DFT results

| Compound | Symmetry | Case | Theory | Remark | Result |
|---|---|---|---|---|---|
| amorphous In2O3 | - | O atom (bonded to 3 In; 2.41 Å from the defect) at an O vacancy (charge +2; the missing O was bonded to 4 In; nearest metals In at 2.1 Å, In at 2.2 Å, In at 2.3 Å, In at 2.7 Å and In at 3.5 Å) | HSE06 on r²SCAN geometries | such values missed their lab check; a learned potential made the glass; the structure isn't a minimum in HSE06; includes a lasting rearrangement of the glass | quadrupole coupling C_Q of ¹⁷O 5.28 MHz |
| gas-phase reaction Zr(MeCp)2Me(OMe) + HF → Zr(MeCp)MeF(OMe) + MeCpH | - | - | PBE0-D3(BJ) | not checked against measurements; the barrier from the reactants' complex may be much higher | activation enthalpy at 298 K (one step, from separated reactants) 44.4 kJ/mol; activation entropy at 298 K and 1 bar (one step, from separated reactants) -139 J/(mol K) |
| gas-phase Cl-loss channel [CH$_{2}$(SiCl$_{3}$)$_{2}$]⁺ → [SiCl$_{3}$CH$_{2}$SiCl$_{2}$]⁺ (isomerized) + Cl | - | parent molecule: bis(trichlorosilyl)methane | ωB97M-V//ωB97X-D3(BJ) | not checked against measurements | dissociation energy at 0 K 0.83 eV |
| amorphous In-Ga-Zn oxide (In:Ga:Zn = 1:3:2) | - | O atom (bonded to 2 In, 1 Ga and 1 Zn; 3.24 Å from the defect) at an O vacancy holding one H (charge +1; as H on metal; the missing O was bonded to 2 In, 1 Ga and 1 Zn; nearest metals Ga at 1.7 Å, In at 2.1 Å, In at 2.6 Å, Zn at 2.6 Å and Ga at 3.7 Å) | r2SCAN | not checked against measurements; a learned potential made the glass; without the cell's charged background, about 0.2 eV higher per unit of positive charge; with the core hole its sign may differ | initial-state O 1s binding-energy shift (relative to its element's mean in the defect-free film) 0.35 eV; initial-state O 1s binding-energy shift (relative to the same atom without the defect) 0.09 eV |
| H interstitial near Si$_{3}$N$_{4}$ on both polar faces of GaN | - | 0.2 Å into the amorphous Si3N4 from interface 2, the N face, (000-1), of GaN against Si3N4, bonded to 1 N at charge +1, bonded to 1 N at charge -1 | r2SCAN | one site in one model; shallow levels aren't counted; the H stays a proton, with its electrons on the stack's own atoms; its depth differs with its charge | stable charge with the Fermi level at the VBM of GaN 1 e; stable charge with the Fermi level at the CBM of GaN -1 e |
| GaInZnO$_{4}$ | R3m, #160 | substitutional Sb on the Ga site, ordered host, 1×10²⁰ defects per cm³ in charge state +2, at 300 K, within the RTA, excluding free-carrier scattering | HSE06 (partly with r²SCAN force constants) + T-matrix and Boltzmann transport | the same calculation in r2SCAN missed its lab check on dopants that give free carriers; the defect's scattering is probably a little low; the real, disordered material conducts heat much less well | phonon frequency (below which 50% of the heat is carried) 1.7 THz; phonon mean free path (below which 50% of the heat is carried) 210 nm |
| F⁻ attack on a GeF$_{3}$-OGe(OH)$_{3}$ cluster representing GeO$_{2}$ with Ge–O bond rupture in aqueous medium | - | 3 additional explicit water molecules, 1 M etchant, associative mechanism | ωB97M-V/SMD//B3LYP-D4 | this method missed its lab check; the change with temperature is unreliable | Gibbs energy barrier at 80 °C (largest rise from the reactants or any minimum reached first) 37.1 kJ/mol; log10 of the Eyring rate per bond in s⁻¹ (80 °C, 1 mol/L of etchant) 7.4 |
| gaseous WO2F2 | - | name: difluorodioxotungsten | CCSD(T)//ωB97X-D3(BJ) | not checked against measurements | vertical ionization energy 12.33 eV; adiabatic ionization energy 12.01 eV; vertical electron affinity 0.39 eV; adiabatic electron affinity 1.67 eV; anion vertical detachment energy 2.64 eV |
| cyclic fragment cyclo[C(CH$_{2}$CH$_{3}$)(SiI$_{3}$)CHCHCHCH] on the Si-terminated IrSi(011) slab (cell axes b < a < c) | - | - | rev-vdW-DF2 | this method missed its lab check | adsorption energy (negative if bound) -1.90 eV; formation energy (against CH4(g), SiH4(g), HI(g) and H2(g)) 3.10 eV |
| TiSi$_{2}$ | Fddd, #70 | substitutional Zn on the Si site, cell axes in order of increasing length a, b, c | r²SCAN + defect scattering theory | not checked against measurements | residual resistivity in the dilute limit (averaged over directions) 7.95 μΩ cm per at.%; residual resistivity in the dilute limit (along a) 7.79 μΩ cm per at.%; residual resistivity in the dilute limit (along b) 7.84 μΩ cm per at.%; residual resistivity in the dilute limit (along c) 8.22 μΩ cm per at.% |
| hydroxylated m-ZrO$_{2}$(-111) with 4.5 bridging OH groups per nm² | - | reaction O-H* + SiCl4 → O-SiCl3* + HCl (first ligand exchange), lateral cell area of 1.33 nm² | r²SCAN+rVV10 | - | length of the new Si-O bond in the product 1.57 Å |
| α-Al2O3 | R-3c | H migration by the interstitial mechanism, path: the lowest for long-range travel, charge +1 | r2SCAN | not checked against measurements | lowest principal value of the saddle's elastic dipole less the ground state's orientation average (positive if it expands the crystal) -3.8 eV; middle principal value of the saddle's elastic dipole less the ground state's orientation average (positive if it expands the crystal) -1.6 eV; highest principal value of the saddle's elastic dipole less the ground state's orientation average (positive if it expands the crystal) 7.8 eV |
| magnesium- and silicon-codoped wurtzite GaN, with 12.5% and 12.5% of cation sites occupied, respectively | - | zero stress, one Ga$_{36}$Mg$_{6}$Si$_{6}$N$_{48}$ SQS supercell, coherent switching path through the planar layered-hexagonal structure | HSE06 on r²SCAN+rVV10 geometries | not checked against measurements | switching barrier 427.6 meV per formula unit |
| Sc- and W-codoped o-Hf$_{0.5}$Zr$_{0.5}$O$_{2}$ (Pca2₁), Sc at 6.25% and W at 3.12% of the cation sublattice | - | zero stress, single Zr$_{15}$Hf$_{14}$Sc$_{2}$WO$_{64}$ SQS, single domain, axis 1 ∥ long axis, axis 3 ∥ P (fluorite reference) | r2SCAN | not checked against measurements | elastic constant C44 89 GPa; elastic constant C55 83 GPa; elastic constant C66 123 GPa |
| single gas-phase pair of neutral Mg and Ta atoms | - | lowest electronic state found, relative to the separated-atom limit | scalar-relativistic Hartree-Fock | not checked against measurements; lacks spin-orbit coupling, which matters here | interaction energy (2.6 Å apart) 0.291 eV |
| gas-phase ion-pair formation e⁻ + SH(NEt2) → SH⁻ + NEt2⁺ (rearranged) + e⁻ | - | - | PBE0-D3(BJ)//ωB97X-D3(BJ) | not checked against measurements | thermochemical threshold energy at 0 K 5.39 eV |
| the gas-phase dissociation SiH3(SH) → SiH3 + SH | - | - | PBE0-D3(BJ)//ωB97X-D3(BJ) | not checked against measurements | bond dissociation energy at 0 K 3.64 eV |
| monoclinic (P21/c) HfO$_{2}$ where Y and Ce occupy 6.25% and 3.12% of the cation sites and compensating vacancies occupy 1.56% of the O sites | - | zero external stress, random alloy modelled by one Hf$_{29}$Y$_{2}$CeO$_{63}$ SQS | r²SCAN+rVV10 | - | mean Bader charge of Y 2.24 e; mean Bader charge of Hf 2.72 e; mean Bader charge of Ce 2.38 e; mean Bader charge of O -1.36 e |
| methylated a-SiO$_{2}$ representing SiOCH, with surface densities of 2.8 nm⁻² for Si-CH$_{3}$ and 1.4 nm⁻² for OH | - | reaction O-H* + SiH2(NEt2)2 → O-SiH(NEt2)2* + H2 (SiH2(NEt2)2 = bis(diethylamino)silane), slab cell with a surface area of 1.45 nm² | r²SCAN+rVV10 | this method missed its lab check on barriers; one patch of a glass that a learned potential made; the slab may have a lower form | activation barrier (from the adsorbed state) 1.56 eV; transition-state energy (relative to the separated reactants) 0.53 eV |
| amorphous In-Ga-Zn oxide (In:Ga:Zn = 2:1:1) | - | Ga atom (bonded to 4 O at 1.84 to 1.89 Å), defect-free, quenched sample 1 | r²SCAN with semicore states | such values missed their lab check; a learned potential made the glass | quadrupole coupling C_Q of ⁷¹Ga 23.4 MHz |
| Mo | Im-3m, #229 | freestanding 0.44-nm-diameter nanowire oriented along the [100] direction, longitudinal transport at 300 K, 3 atoms per period | PBEsol + non-self-consistent spin-orbit coupling on rescaled r²SCAN geometries | not checked against measurements; partly reconstructed from the ideal cut; run without spin, though it may be magnetic | ballistic conductance (Fermi level shifted by -0.2 eV) 1.02 G₀; ballistic conductance (Fermi level shifted by -0.1 eV) 1.47 G₀; ballistic conductance (Fermi level shifted by +0.1 eV) 1.30 G₀; ballistic conductance (Fermi level shifted by +0.2 eV) 1.77 G₀ |
| single gas-phase pair of neutral Cl and Sr atoms | - | spin treatment: unrestricted, state: lowest found | scalar-relativistic r²SCAN | - | net number of unpaired spins (0.5 Å apart) 1; net number of unpaired spins (0.6 Å apart) 1; net number of unpaired spins (0.7 Å apart) 1; net number of unpaired spins (0.8 Å apart) 1; net number of unpaired spins (0.9 Å apart) 1; net number of unpaired spins (1 Å apart) 3 |
| gas-phase reaction HfCpCl3 + SiH3OH → Hf(OSiH3)CpCl2 + HCl | - | second reactant: a molecular model of a lone silanol, in its smallest model; surface modeled: silica | r²SCAN-D4//ωB97X-D3(BJ) | not checked against measurements | reaction enthalpy at 298 K -0.7 kJ/mol |
| CoSi$_{2}$ | Fm-3m, #225 | jump of one matrix silicon atom into an adjacent vacant silicon site, 2.66 Å hop along (0, 0, 0.5) in fractional coordinates | PBEsol + a wind-force scattering model | the same calculation in r2SCAN missed its lab check; may depend on the cell's size; its sign is often wrong in transition metals | electron-wind coefficient K, the wind's effective charge times the resistivity (negative if pushed along the electron flow) (current along the jump) 297 μΩ cm |
| Ti$_{2}$N | P4$_{2}$/mnm, #136 | Au interstitial defect | optB86b-vdW on r²SCAN geometries | not checked against measurements | solution energy (against bulk Au) 4.60 eV |
| 4H-SiC | P6$_{3}$mc, #186 | carbon divacancy, 4H polytype, charge -1, spin 1/2, on the quasi-cubic site of C and the quasi-cubic site of C, about C1 symmetry, nucleus: Si with 3 C at 1.87 to 1.93 Å, 3.12 Å from the atom with the most spin | DD-PBE0 on HSE06 geometries | - | net spin on the atom (in its Voronoi cell) 0.106 electrons |
| amorphous In-Ga-Zn oxide (In:Ga:Zn = 3:1:1) | - | Ga atom (bonded to 4 O; 3.31 Å from the defect) at an O vacancy holding one H (charge +1; as H on metal; the missing O was bonded to 1 In and 3 Zn; nearest metals In at 2.0 Å, Zn at 2.1 Å, Zn at 2.2 Å, Zn at 2.7 Å and Zn at 3.2 Å) | r2SCAN | such values missed their lab check; a learned potential made the glass | quadrupole coupling C_Q of ⁷¹Ga -23.6 MHz; field-gradient asymmetry η 0.89 |
| TiN | Fm-3m | free-standing 0.42 nm thick (100) film, 2 atomic layers | r2SCAN | not checked against measurements | excess energy over the bulk crystal (0 K) 0.433 eV/atom; excess energy per nominal surface area (0 K) 1.55 J/m² |
| beryllium- and tin-codoped wurtzite GaN, with 25% and 25% of cation sites occupied, respectively | - | fully relaxed, single Ga$_{24}$Be$_{12}$Sn$_{12}$N$_{48}$ SQS, single domain | r²SCAN+rVV10 | not checked against measurements | elastic constant C11 310 GPa; elastic constant C12 111 GPa; elastic constant C13 100 GPa; elastic constant C33 334 GPa; elastic constant C44 89 GPa |
| gas-phase reaction Ru(dmbd)(CO)2 + cyclo[NHSiH2NHSiH2] → RuH(cyclo[NSiH2NHSiH2])(dmbd)(CO)2 | - | second reactant: a molecular model of a silazane ring of two Si; surface modeled: silicon nitride; dmbd: 2,3-dimethylbutadiene | r²SCAN-D4//ωB97X-D3(BJ) | not checked against measurements; a structure keeps a stray imaginary mode; part of the path wasn't followed, so the barrier may be higher | activation enthalpy at 298 K (from separated reactants, singlet path) 56.7 kJ/mol |
| gas-phase reaction GeCl3(OtBu) → GeCl3(OH) + Me2C=CH2 | - | - | r²SCAN-D4//PBE0-D3(BJ) | not checked against measurements | activation enthalpy at 298 K (one step) 173.3 kJ/mol |
| CH$_{3}$CH$_{2}$CHC adsorbed on the Al-terminated θ-CuAl$_{2}$(001) surface | - | - | rev-vdW-DF2 | - | net Bader charge on the adsorbate -1.72 e; work function change on adsorption (one adsorbate per 1.46 nm²) -0.22 eV; highest harmonic wavenumber of the adsorbate 3012 cm-1 |